Simulation summary

HSE06 + transition-state theory with r2SCAN prefactors gives hydrogen interstitial in a-In2O3 (S7 (180-atom structural model)) (remark: a learned potential made the glass; the activation energy is too high, to judge by measurements) an activation energy of the defect's diffusivity (charge +1, 100 to 400 °C) of 1.23 eV and a log10 of the diffusivity's Arrhenius prefactor in cm²/s (charge +1, 100 to 400 °C) of -1.5.
hybrid DFT (HSE06) gives the (F_O + P_Si) complex in quartz (silicon(IV) oxide) (space group P3_221) (charge +1, spin 1/2, about C1 symmetry, nucleus: F with 1 Si at 1.59 Å, part of the defect, 2.87 Å from the atom with the most spin) (remark: this charge is never the stable one; in a test radical the isotropic part was over 25% off the all-electron value) an isotropic ¹⁹F hyperfine coupling a of 14.1 MHz and an axial ¹⁹F hyperfine coupling b (A∥ = a + 2b) of 2.43 MHz.